Calculated properties

## InGa₂PAs₂ (space group Imm2, no. 44)
GFN1-xTB (tight binding) results
bulk modulus: 65 GPa

## lead hafnate (space group Pm3̄m, no. 221), using the PbTiO₃ cell parameters
DFT-PBEsol results
bulk modulus: 321 GPa
measured: unstrained PbHfO3 (orthorhombic perovskite, Pbam): bulk modulus = 142 GPa

## Sr2MnCoO6 (space group P4/mmm)
PET-OMat-S (machine-learned potential) results
bulk modulus: 122 GPa

## In₅P₃Bi₂ (space group I4̄m2, no. 119), using the In₅P₃Sb₂ cell parameters
DFT-PBEsol results
bulk modulus: 60 GPa